Computed values

| Formula | Space group | System | Method | Result | expt. |
|---|---|---|---|---|---|
| cubic MnSe(001) | #225 | 5.1 Å thick layer | DFT (LDA) | work function Φ 4.63 eV | - |
| rock-salt ZrC | Fm-3m | (001) surface, 7.0 Å film | DFT-PBEsol | γ_surf 1.85 J/m^2 | ZrC (Fm-3m): mean surface energy 0.9 J/m² |
| orthorhombic ZrGe2(001) | #63 | 9.4 Å thick layer | DFT-PBE | work function Φ 4.14 eV | - |
| Pd2GeSi | P21 | (100) surface, 4.9 Å film | DFT-PBE | electronic density of states near the Fermi level (within about 0.2 eV) 0.244 states/eV per atom | - |